DFT results

Within RPBE ΔSCF on r2SCAN+rVV10 geometries, a surface Ru atom (bonded to 9 Ru, and to Mo of the adsorbate; 0.1 Å above the adsorbate-free surface's top heavy atom; one of 2 alike) beside the adsorbed product of the step MoCl3* → MoCl2* + Cl* (earlier: MoCl5 dissociates at its bond to Cl, then the fragment gives Cl to the face) on pristine ruthenium (0001) substrate (adsorbate coverage of 0.99 per nm²) (remark: its lab check passed, but had no case like this; the product may have lower forms) is found to have a core-level Ru 3d5/2 binding energy (from the Fermi level, calibrated to one measured line) of 279.89 eV and a core-level Ru 3d5/2 binding-energy shift (relative to the substrate's own line) of -0.10 eV.